Formula & Case & Theory & Remark & Vertical photoionization energy for hole emission from charge state +1 [eV] \\
\hline
baddeleyite-type hafnium oxide & F-H pair ($\mathrm{F_{O}}$–$\mathrm{H_{i}}$), at the O site with 3 Hf neighbors (average distance 2.08 Å), spin moment 1 μB in the +1 charge state and 0 μB in the 0 charge state, with the +1 charge state in a metastable structure & r2SCAN & one charge is never the lowest (negative U); the host also self-traps holes; such energies were too low in their lab check & 3.64 \\